Calculated properties

## Al2 As1 Ga1 Sb2 (space group I-4m2)
BLYP+D3 results
polycrystalline transverse sound velocity: 2.800 km/s
θD from elastic constants: 302.7 K